DFT results

Compound	System	Functional	Remark	NQCC C_Q for ²H [MHz]	Quadrupolar asymmetry parameter η_Q
amorphous In-Ga-Zn oxide (In:Ga:Zn = 1:4:1)	H atom (neighbours Ga at 1.66 Å (which has 4 O), Ga at 1.76 Å (4 O); nearest O at 2.27 and 2.28 Å) at interstitial H (charge -1; as H on metal; nearest metals Ga at 1.7 Å, Ga at 1.8 Å, Ga at 2.6 Å, Zn at 2.7 Å and In at 3.1 Å)	LAK on r2SCAN geometries	such values missed their lab check, which had only other elements; a learned potential made the glass; usually not the lowest form at this charge	0.096	0.09